DFT results

## Na2CdSnBr6 (R3), neutral Br-on-Na antisite (site 1 of 2), 30-atom cell, from the pure elements
DFT (PBEsol) results
defect formation enthalpy ΔH_f: 3.28 eV